Computed values

crystal & space group & case & theory & remark & result \\
\hline
orthorhombic Y₂NiPtAl₄ & Amm2 & - & DFT (r2SCAN) & - & field gradient Vzz (Pt) 12.3 ×10²¹ V/m²; field gradient's asymmetry (Pt) 0.14 \\
monoclinic Ba₈PdPt₂In & P2/m & - & DFT (r2SCAN) & - & field gradient's asymmetry (Pd) 0.04; field gradient Vzz (Pt) -8.67 ×10²¹ V/m²; field gradient's asymmetry (Pt) 0.07 \\
hexagonal Zr₄AuGaN₂ & P6̄m2 & - & DFT (r2SCAN) & - & field gradient Vzz (Au) -51.5 ×10²¹ V/m²; field gradient's asymmetry (Au) 0.00; quadrupole coupling size (Au) 682 MHz; highest NQR line (Au) 341 MHz \\
orthorhombic Cr₂CoIr₅ & Amm2 & - & r2SCAN + spin-orbit coupling & - & magnetic anisotropy constant 4.65 MJ/m³; magnetic anisotropy energy 1.0 meV per magnetic atom \\
stannite-type Cu₂ZnGeS₄ & - & Sb atom occupying a Ge lattice site (Sb(Ge)) & hybrid DFT (HSE06) & - & transition level above valence band (+1/0) 0.80 eV; transition level below conduction band (+1/0) 0.84 eV; transition level above valence band (0/-1) 1.25 eV; transition level below conduction band (0/-1) 0.39 eV \\
non-crystalline O-Zr (33.3 at.% Zr, balance O) & - & Cr atom occupying a Zr site (Cr(Zr)), site average, Fermi energy at the valence band edge, referenced to body-centred cubic Cr and hexagonal ω-Zr & DFT (r2SCAN) & the same calculation in HSE06 failed its lab check; a learned potential made the glass & formation energy (charge +2) 4.28 eV; formation energy (charge 0) 5.27 eV; formation energy (charge -1) 6.71 eV; formation energy (charge -2) 10.05 eV \\
monoclinic Y₄CAs & C2/c & - & r2SCAN+rVV10 & - & magnetic moment 0.00 μB/atom \\
orthorhombic BaF₂ & - & La atom occupying a Ba lattice site (La(Ba)), at the chemical potential limit most favorable to the defect & r2SCAN with HSE06 band edges & further charges may be stable & formation energy with Fermi level in mid gap -2.34 eV \\